Within DFT-PBE, Ca<sub>2</sub>Ge<sub>3</sub>La<sub>3</sub> [P6<sub>3</sub>/mcm] is found to have a formation energy of -0.71 eV/atom.

α-lithium metagallate was studied in DFT-r2SCAN, where its formation energy equals -2.16 eV/atom.

Within DFT-r2SCAN, CuScSi [P6<sub>3</sub>/mmc] is found to have a formation energy of -0.66 eV/atom.

Within r2SCAN+rVV10, Bi<sub>5</sub>Gd<sub>3</sub>Ti [P6<sub>3</sub>/mcm] is found to have a formation energy of -0.77 eV/atom.

Within DFT-r2SCAN, elpasolite ScNaK2F6 [#225] is found to have a formation energy of -3.58 eV/atom.

Within DFT-r2SCAN, Al<sub>2</sub>In<sub>2</sub>Li<sub>5</sub> [P-3m1] is found to have a formation energy of -0.30 eV/atom.

Within DFT-r2SCAN, Ca<sub>2</sub>GaPd<sub>3</sub> [R-3m] is found to have a formation energy of -0.81 eV/atom.

lead(II) carbonate [R3m] was studied in DFT-PBEsol, where its formation energy equals -1.42 eV/atom. Experiment gives PbCO3 (orthorhombic, Pnma) a formation enthalpy of -699.1 kJ/mol, or -1.449 eV/atom (298 K).

Within DFT-HSE06, cristobalite-type BAsO4 [I-4] is found to have a formation energy of -1.76 eV/atom.

Within r2SCAN+rVV10, GaNaS<sub>2</sub> [I4/mcm] is found to have a formation energy of -1.10 eV/atom.

LaPtSi [P-6m2] was studied in r2SCAN+rVV10, where its formation energy equals -1.20 eV/atom.

Within r2SCAN+rVV10, La<sub>2</sub>PdSb<sub>2</sub> [P-6m2] is found to have a formation energy of -1.30 eV/atom.

I<sub>5</sub>InPb<sub>2</sub> [I4/mcm] was studied in r2SCAN+rVV10, where its formation energy equals -0.66 eV/atom.

Bi<sub>2</sub>NiO<sub>6</sub>Ti [R3] was studied in r2SCAN+U, where its formation energy equals -1.92 eV/atom.

Within DFT-r2SCAN, BaCu2O2 [I41/amd] is found to have a formation energy of -1.50 eV/atom.

β-diboron trioxide [Cmc2<sub>1</sub>] was studied in DFT-PBEsol, where its formation energy equals -2.46 eV/atom. Experimentally, B2O3 (amorphous) has a formation enthalpy of -299.84 kcal/mol (298 K, glass).